With HSE06 hybrid DFT, we obtain for rubidium tetrafluorozincate (I4/mmm) (with the lattice vectors of Rb2CdF4) a calculated band gap of 6.30 eV.
With DFT (PBEsol), we obtain for Sn2AlNbO6 (Pmm2) (remark: doubtful: it relaxed to a cell whose proportions differ from the given one's by over 8%) a calculated band gap of 1.22 eV.
With HSE06 hybrid DFT, we obtain for low cristobalite (silica) a calculated band gap of 7.40 eV. In experiments on SiO2 (phase not stated), the band gap is 9.0 eV (indirect).
Calculations on delafossite CuInO2 (R-3m) (+3.6% shear strain between [11-20] and [1-100]) with TASK yield a calculated band gap of 1.20 eV.
Calculations on NaSnN (P6_3mc) with MN15 yield a calculated band gap of 3.35 eV.
Calculations on CaInAlCl2F4 (C2) with HSE06 hybrid DFT yield a calculated band gap of 4.72 eV.
With HSE06 hybrid DFT, we obtain for Ti4Pt (R-3m) a calculated band gap of 0.00 eV.
Calculations on GeBi4Te7 (P-3m1) (-2.4% uniaxial deformation along [11-20], cell otherwise fixed) with optB86b-vdW yield a calculated band gap of 0.35 eV. As measured, unstrained GeBi4Te7 (P-3m1) has a band gap of 0.22 eV (0 K).
With HSE12s, we obtain for Zn2Al3GaO8 (R-3m) a calculated band gap of 5.97 eV.
Calculations on Pt5IrSi3 (Amm2) with MS-B86bl yield a calculated band gap of 0.00 eV.
With mBJ, we obtain for In4Sn2TeS (I-4) (remark: doubtful: so small a gap may close between the k-points) a calculated band gap of 0.10 eV.
With evGW0@r2SCAN, we obtain for Cd5HgS5Se (P3m1) a calculated band gap of 1.05 eV.
With HSE06 hybrid DFT, we obtain for InAl (Cmcm) a calculated band gap of 0.00 eV.
With DFT (PBEsol), we obtain for NaInS2 (R3m) a calculated band gap of 1.81 eV. Experimentally, NaInS2 (R-3m) has a band gap of 2.3 eV.
Calculations on Ba5Se4Te (I4/m) (with the lattice vectors of Sr5Se4Te) with DFT (PBEsol) (remark: doubtful: two programs disagree under PBEsol) yield a calculated band gap of 1.26 eV.
Calculations on TaTi3CN (Cm) with HSE06 hybrid DFT yield a calculated band gap of 0.00 eV.
Calculations on Sr3SnSe4 (Cmmm) with TM yield a calculated band gap of 1.90 eV.
Calculations on HfTiS4 (Pmn21) with B3LYP yield a calculated band gap of 1.59 eV.
With HISS, we obtain for W2Sn2SSe7 (P3m1) a calculated band gap of 0.00 eV.
With r2SCAN+rVV10, we obtain for CdMg3ZnS2Te3 (Cm) a calculated band gap of 1.74 eV.
With HISS, we obtain for CsRbLu2O4 (P-6m2) a calculated band gap of 4.93 eV.
Calculations on Ti3Pt3Pb2Si (P3m1) with DD-RSH-CAM yield a calculated band gap of 0.86 eV.
With HSE12s, we obtain for wurtzite magnesium telluride (under biaxial strain of -1.5% in the (0001) plane) a calculated band gap of 3.35 eV. In the lab, unstrained MgTe (β, wurtzite, P63mc) shows a band gap of 3.49 eV (direct).
With r2SCAN+SOC, we obtain for NbTi3Sb2P2 (P3m1) (ε_[0001] = +3%, uniaxial) a calculated band gap of 0.00 eV.